Calculated properties

[r2SCAN+rVV10] a 5-layer stack of InSe in AbbA BccB AbbA CaaC AbbA stacking, sites lettered from the bottom, anions in capitals (remark: not checked against measurements): E_CBM(Γ) − E_vac (top side) = -4.577 eV, fraction of the CBM state localized on layer 1 from the bottom = 15 %, fraction of the CBM state localized on layer 2 from the bottom = 25 %, fraction of the CBM state localized on layer 3 from the bottom = 27 %, fraction of the CBM state localized on layer 4 from the bottom = 21 %, fraction of the CBM state localized on layer 5 from the bottom = 13 %
[rev-vdW-DF2 with spin-orbit coupling] 5-layer stack of H-MoTe2 in AbA CaC AbA BcB CaC stacking, stacking notation starts at the bottom, capitals mark anions (remark: not checked against measurements): conduction band minimum at 0.60 of the way along Γ–K relative to the top vacuum level = -4.272 eV, fraction of the CBM state localized on layer 1 from the bottom = 15 %, fraction of the CBM state localized on layer 2 from the bottom = 44 %, fraction of the CBM state localized on layer 3 from the bottom = 29 %, fraction of the CBM state localized on layer 4 from the bottom = 10 %, fraction of the CBM state localized on layer 5 from the bottom = 2 %